Computed values

| compound | space group | system | theory | remark | surface energy σ [J m-2] |
|---|---|---|---|---|---|
| Ba2AuN | R-3m | (11-20) facet, film thickness 6.0 Å | WC | doubtful: it includes the strain energy of another functional's geometry | 0.77 |